Task: estimate the r2SCAN+rVV10 result for initially bare Al(110), after adsorbing 6.7 H per nm² (0.90 nm² cell) (remark: a rebuilt layer, which a real surface needn't reach; from a provisional projection).
Answer: ICOHP_avg before modification (unbroken backbonds to Al neighbors, lifted surface Al coordinated to 5 added H) -2.68 eV and avg. ICOHP, intact back bonds to Al (modified surface, lifted surface Al bonded to 5 added H) -0.80 eV

Q: What does r2SCAN+rVV10 give for initially bare a-Al$_{2}$O$_{3}$ with 9.9 HCl adsorbed per nm² (1.11 nm² cell) (remark: a rebuilt layer, which a real surface needn't reach; from a provisional projection; one patch of a glass that a learned potential made)?
A: The mean ICOHP in the unmodified structure for the back bonds to Al that remain intact when surface O binds 1 added H and is lifted is -4.53 eV and the ICOHP_avg of retained O–Al back bonds following the modification step (lifted surface O coordinated by 1 introduced H) is -4.80 eV.